compound	case	method	remark	result
cubic ZnS (F-43m) doped with I on 3.12% of the S sites (8.0×10²⁰ cm⁻³)	neutral dopants in a periodic supercell, undoped r2SCAN lattice parameters, without SOC	r2SCAN	the same calculation in HSE06 missed its lab check; the sampled k-points may miss some valleys	absorption-edge blueshift for the pristine host with as many added electrons and a uniform compensating background 1.101 eV; electron optical mass in the jellium-doped pure host at equal carrier density 0.454 m₀; unscreened plasma frequency of the undoped host with the same number of electrons in a jellium background 1.56 eV
Si-substituted GaAlAs2 (P-4m2, 6.25% of Ga atoms replaced, dopant density 6.8×10²⁰ cm⁻³)	chemically ordered alloy, periodic neutral impurities, r2SCAN lattice of the undoped host, spin-orbit coupling neglected	r2SCAN	the same calculation in HSE06 missed its lab check	optical bandgap increase with E_F raised rigidly in the undoped host bands to give the same electron count 0.374 eV; optical mass for the same number of electrons added to the frozen bands of the undoped host 0.329 m₀; unscreened plasma frequency ħω_p (rigid-band model of the undoped host, same electron density) 1.69 eV
γ-InSe in space group R3m with Cd on 6.25% of its In sites, N(Cd) = 1.1×10²¹ cm⁻³	bulk, supercell with neutral dopants, site next to 3 Se and 1 In in the lower (−z) half-layer, fixed undoped r2SCAN+rVV10 lattice, Wyckoff site symmetry 3m, spin-orbit coupling omitted	r²SCAN on r²SCAN+rVV10 geometries	the same calculation in HSE06 missed its lab check; another form is close in energy, and other methods may prefer it	shift of the absorption edge to higher energy 0.665 eV
Ga-site-doped GaAs (F-43m) with 6.9×10²⁰ Ca atoms per cm³ (3.12% of that sublattice)	neutral dopants in a periodic supercell, undoped r2SCAN lattice parameters, without SOC	r2SCAN	the same calculation in HSE06 missed its lab check	ΔE_BM (pristine host, rigid-band model, equal hole density) 0.417 eV; rigid-band optical mass of the undoped host at the same hole density 0.409 m₀; ħω_p (unscreened, undoped host in the RBA, equal hole density) 1.52 eV
wz-CdSe (P6_3mc) with 2.78% In substitution on the Cd sublattice, 4.9×10²⁰ cm⁻³	periodic doping, neutral charge state, lattice vectors held at pristine r2SCAN+rVV10 values, SOC off	LAK on r²SCAN geometries	the same calculation in HSE06 missed its lab check	optical bandgap increase with E_F raised rigidly in the undoped host bands to give the same electron count 1.159 eV; optical mass for the same number of electrons added to the frozen bands of the undoped host 0.337 m₀; unscreened plasma frequency ħω_p (rigid-band model of the undoped host, same electron density) 1.41 eV
Cd-doped GaSb (F-43m, 6.25% of Ga sites substituted, 1.1×10²¹ cm⁻³)	periodic doping, neutral charge state, lattice vectors held at pristine r2SCAN+rVV10 values, SOC off	HSE06 on r²SCAN geometries	this method missed its lab check	shift of the absorption edge to higher energy 0.633 eV; m*_opt (holes) 0.352 m₀; unscreened plasma frequency 2.07 eV
Be-substituted GaAlAs2 (P-4m2, 6.25% of Al atoms replaced, dopant density 6.8×10²⁰ cm⁻³)	chemically ordered alloy, periodic neutral impurities, r2SCAN lattice of the undoped host, spin-orbit coupling neglected	r2SCAN	the same calculation in HSE06 missed its lab check	shift of the absorption edge to higher energy 0.242 eV; m*_opt (holes) 0.486 m₀; unscreened plasma frequency 1.39 eV
Ia-3 phase of In2O3 in which cerium substitutes for 6.25% of the indium atoms (1.9×10²¹ dopants per cm³)	ordered array of neutral impurities, 6 nearest-neighbor O, pure host's r2SCAN lattice, local symmetry 2, spin-orbit coupling neglected	TASK on r²SCAN geometries	the same calculation in HSE06 missed its lab check; another form is close in energy, and other methods may prefer it; dopant states pin the Fermi level, so the carrier count is an estimate	optical bandgap increase with E_F raised rigidly in the undoped host bands to give the same electron count 0.884 eV; optical mass for the same number of electrons added to the frozen bands of the undoped host 0.361 m₀; unscreened plasma frequency ħω_p (rigid-band model of the undoped host, same electron density) 1.53 eV